Simulation summary

monoclinic Hf3Ti2C5 [C2/m], Nb atom occupying a Ti lattice site, 1/6 substitution
functional: GGA-PBEsol
substitution energy: 0.05 eV

tetragonal MgAg2SnSe4 [I-4], Hg atom occupying an Ag lattice site (site 2 of 2), 1/8 substitution
functional: GGA-PBEsol
substitution energy: 0.34 eV